DFT results

Within r2SCAN meta-GGA, the (111) face of ThAgSbO (space group P4/nmm, no. 129) is found to have an E_surf of 0.90 J m-2.
Within r2SCAN meta-GGA, Ca2La3Ge5 (space group Cmcm, no. 63) is found to have an atomic volume of 26.1 Å^3/atom.
Ag2TiNbS4 (space group P21/c, no. 14) was studied in r2SCAN+rVV10, where its net spin moment equals 0.00 μ_B/atom.
Within r2SCAN meta-GGA, the (001) surface of Y2Zr2O7 (space group P-1) is found to have an IP of 6.01 eV.
MnInGaAlO6 (space group Pna21) was studied in r2SCAN meta-GGA, where its density equals 5.56 g/cm^3, its energy relative to competing phases equals 46 meV/atom and its cohesive energy (E_coh) equals 5.20 eV/atom.
Within r2SCAN meta-GGA, WMnB (space group Pnma, no. 62) is found to have a density of 12.99 g/cm^3, an energy relative to competing phases of 4 meV/atom, a cohesive energy (E_coh) of 6.15 eV/atom and a N(E_F) of 0.30 per eV per atom.
Within r2SCAN meta-GGA, MgBe2H6 (space group P21, no. 4) is found to have a density of 1.04 g/cm^3, an energy relative to competing phases of 9 meV/atom and a cohesive energy (E_coh) of 2.73 eV/atom.
Mn2ZnSi3 (space group Amm2, no. 38) was studied in r2SCAN meta-GGA, where its bulk elastic modulus equals 205 GPa.
Within r2SCAN meta-GGA, SrC2 (strontium acetylide) (space group I4/mcm, no. 140) is found to have a density of 3.57 g/cm^3, an energy relative to competing phases of 262 meV/atom and a cohesive energy (E_coh) of 5.56 eV/atom. Experiment gives SrC2 (tetragonal, I4/mmm) a density of 3.2 g/cm³.
Mn5PtAs2 (space group P4/nmm, no. 129) was studied in r2SCAN+rVV10, where its density equals 8.33 g/cm^3, its energy relative to competing phases equals 17 meV/atom, its cohesive energy (E_coh) equals 4.15 eV/atom and its N(E_F) equals 0.34 per eV per atom.
Within r2SCAN+rVV10, Ga3P4 (space group P1, no. 1) is found to have a density of 3.94 g/cm^3, an energy relative to competing phases of 46 meV/atom and a cohesive energy (E_coh) of 3.72 eV/atom.
Within HSE06 hybrid DFT, AgCuSb2Te2S2 (space group Pmn21, no. 31) is found to have a calculated VBM–CBM gap of 1.52 eV.
LiPaUO6 (space group P321, no. 150) was studied in r2SCAN meta-GGA, where its net spin moment equals 0.00 μ_B/atom.
KAgFeF6 (space group I-4) was studied in r2SCAN+U, where its atomic volume equals 15.6 Å^3/atom.
hexagonal MnScO3 (double counting: following, bands: pbesol, kelvin: 600) was studied in PBEsol+DMFT at 600 K, where its relative contribution of one type of magnetic ion to the states at the poorer band edge (DMFT) equals 63 %.
Within r2SCAN meta-GGA, MnAuGe (space group F-43m, no. 216) is found to have a largest atomic magnetic moment of 4.15 Bohr magnetons, a magnetic polarization J of 0.85 T, an absolute value of the spin polarization at E_F of 35 % and an energy advantage of parallel spin alignment over the best alternative arrangement of 125 meV per magnetic atom.